According to PBEsol, Au$_{2}$NiSn (#123) has a D(E) averaged from about 0.2 eV below to about 0.2 eV above E$_{F}$ of 0.614 states/eV per atom.